HSE06, as a correction to r2SCAN+rVV10 run on Zn2TeO5(100) surface in C2/c finished: ionisation potential at the HSE06 level = 8.50 eV, electron affinity χ calculated with HSE06 = 5.13 eV
HSE06, as a correction to r2SCAN+rVV10 run on Cu2HgSiTe2Se2(210) surface in C2 finished: ionisation potential at the HSE06 level = 5.35 eV, electron affinity χ calculated with HSE06 = 4.51 eV
HSE06, as a correction to r2SCAN+rVV10 run on CdZn2Te3 in Cc, (010) surface finished: ionisation potential at the HSE06 level = 5.61 eV, electron affinity χ calculated with HSE06 = 3.47 eV
HSE06, as a correction to r2SCAN+rVV10 run on ZnSnAsP(110) surface in I2_12_12_1 finished: ionisation potential at the HSE06 level = 5.34 eV, electron affinity χ calculated with HSE06 = 4.14 eV
HSE06, as a correction to r2SCAN+rVV10 run on CuAlTeS(011) surface in I2_12_12_1, against: CdTe (remark: from the mean of two faces 0.6 eV apart) finished: ionisation potential at the HSE06 level = 5.78 eV, electron affinity χ calculated with HSE06 = 4.01 eV
HSE06, as a correction to r2SCAN+rVV10 run on AcAlO3(211) surface in Pm-3m (remark: about 1.2 eV less on a face of like energy) finished: ionisation potential at the HSE06 level = 7.10 eV, electron affinity χ calculated with HSE06 = 1.52 eV